Computed values

DFT (PBE) gives hexagonal TaMoB4 [P-6m2] a mass per unit volume of 9.311 g/cc, a mean nearest-neighbour (NN) spacing of 1.948 Å, a length of lattice vector a of 3.036 Å, a cell parameter along the c axis of 14.31 Å and a mean distance between the tantalum site and the 10 closest atoms of 2.413 Å. DFT (PBE) gives rhombohedral GaAlS3 [R-3] a mass per unit volume of 3.534 g/cc, a mean nearest-neighbour (NN) spacing of 2.396 Å, a length of lattice vector a of 6.141 Å, a cell parameter along the c axis of 16.65 Å and a mean distance between the sulfur site and the 4 closest atoms of 2.464 Å. Experimentally, CdSnAs2 (chalcopyrite, I-42d) has a density of 5.72 g/cm³. DFT (PBEsol) gives tetragonal cadmium tin arsenide [P-4m2] a mass per unit volume of 5.645 g/cc, a mean nearest-neighbour (NN) spacing of 2.623 Å, a length of lattice vector a of 4.274 Å, a cell parameter along the c axis of 6.136 Å and a shortest Sn–X distance (X any atom) of 2.646 Å. DFT (PBEsol) predicts that tetragonal WSiC2 [P-4m2] has a mass per unit volume of 8.364 g/cc, a mean nearest-neighbour (NN) spacing of 1.940 Å, a length of lattice vector a of 3.134 Å, a cell parameter along the c axis of 4.769 Å and a mean distance between the tungsten site and the 4 closest atoms of 2.032 Å. DFT (PBEsol) predicts that orthorhombic Hf4CN2 [Cmme] has a mass per unit volume of 13.49 g/cc, a mean nearest-neighbour (NN) spacing of 2.220 Å, a length of lattice vector a of 6.390 Å, a b-axis length of 9.093 Å and a cell parameter along the c axis of 6.388 Å. As measured, Ge (Fd-3m) has a density of 5.3 g/cm³ (diamond, 300 K) and a = 5.658 Å (diamond, 298 K). r2SCAN meta-GGA predicts that diamond-cubic Ge [Fd-3m] has a mass per unit volume of 5.275 g/cc, a mean nearest-neighbour (NN) spacing of 2.458 Å, a length of lattice vector a of 5.677 Å and a mean distance between the germanium site and the 4 closest atoms of 2.458 Å. DFT (PBEsol) predicts that Heusler MnPd2Sb (-0.8% uniaxial strain along [001]) has a mass per unit volume of 10.02 g/cc, a mean nearest-neighbour (NN) spacing of 2.757 Å, a d_min(Mn–first shell) of 2.757 Å, a first-shell Mn bond distance (max.) of 2.757 Å and an avg. transverse strain εT of 0.421 %. Measurements on AlSb (cubic, F-43m) find a density of 4.26 g/cm³ (298 K). DFT (PBEsol) predicts that wurtzite AlSb [P63mc] has a mass per unit volume of 4.212 g/cc, a mean nearest-neighbour (NN) spacing of 2.668 Å, a length of lattice vector a of 4.349 Å, a cell parameter along the c axis of 7.162 Å and a mean distance between the antimony site and the 4 closest atoms of 2.671 Å. DFT (PBEsol) gives trigonal ordered Cd0.25Zn0.75S [P3m1] a mass per unit volume of 4.420 g/cc, a mean nearest-neighbour (NN) spacing of 2.342 Å, a length of lattice vector a of 3.853 Å, a cell parameter along the c axis of 12.76 Å and a mean distance between the sulfur site and the 4 closest atoms of 2.374 Å. DFT (PBE) gives rhombohedral ordered CuSn0.5Ge0.5O3 [R3] a mass per unit volume of 6.265 g/cc, a mean nearest-neighbour (NN) spacing of 1.981 Å, a length of lattice vector a of 5.215 Å, a cell parameter along the c axis of 13.99 Å and an average distance from the Cu site to its first coordination shell of 2.094 Å. DFT (PBE) gives orthorhombic Na2TiMoO6 [Pmm2] a mass per unit volume of 3.875 g/cc, a mean nearest-neighbour (NN) spacing of 1.944 Å, a length of lattice vector a of 3.831 Å, a b-axis length of 7.720 Å, a cell parameter along the c axis of 4.141 Å and an average distance from the Na site to its first coordination shell of 2.395 Å. DFT (PBE) predicts that Pb2Au3Sb3O8 [R32] has a mass per unit volume of 9.742 g/cc, a mean nearest-neighbour (NN) spacing of 2.277 Å, a length of lattice vector a of 8.932 Å, a cell parameter along the c axis of 11.09 Å and a mean distance between the lead site and the 8 closest atoms of 2.754 Å.